Computed values

Q: What does WC give for Ga₅PAs₄ in #82?
A: The polycrystalline shear wave velocity is 2.940 km/s and the Debye temperature derived from elastic moduli is 344.4 K.

Q: What does PW91 give for Si₂CN₄ in #41 ((001)-plane biaxial strain: -1.2%)?
A: The volume is 13.2 Å3/atom.

Q: What does LDA give for In₃AlP₃Bi in #38?
A: The volume is 22.0 Å3/atom.

Task: estimate the SevenNet-l3i5 (machine-learned potential) result for SrCaZr2O6 in P4/mmm.
Answer: min. optical phonon freq. at Γ (imag. as negative) -152.6 cm⁻¹

Q: What does GFN1-xTB (tight binding) give for wurtzite gallium phosphide in #186?
A: The single-crystal elastic constant C44 is 30.93 GPa.

Task: estimate the PET-MAD-S 1.6 (machine-learned potential) result for PbSi₅N₈ in #82 (remark: without LO-TO splitting).
Answer: highest Γ-point phonon frequency 1031 cm⁻¹

Q: What does r2SCAN give for gallium arsenide ((001)-plane biaxial strain: -3%)?
A: The strain energy is 16.94 meV per atom and the mean in-plane stress (negative in compression) is -4.194 GPa.

Task: estimate the r2SCAN result for ZrNb₂TaSi₈ in #21 ((001)-plane biaxial strain: +2.4%).
Answer: maximum first-shell Zr–neighbour separation r_max 3.321 Å and out-of-plane strain normal to (001) -1.182 %

Task: estimate the Stillinger-Weber (force field) result for a 2D sheet of WSSe (biaxially strained in plane by -0.75%).
Answer: strain energy 1.588 meV per atom and average in-plane stress (tensile positive) -1.166 N/m

Q: What does optB88-vdW give for GeSiO4 in I-4 (-3% biaxial strain in the (001) plane) (remark: doubtful: it includes the strain energy of another functional's geometry)?
A: The strain energy is 0.913 meV per atom.

Q: What does PBE give for Lu₂CoGa₈ in #123?
A: The volume is 17.6 Å3/atom.

Task: estimate the r2SCAN result for WN in P63mc (on the lattice of NbN).
Answer: mean nearest-neighbour distance 1.976 Å and average of the 4 shortest interatomic distances from the W site 2.071 Å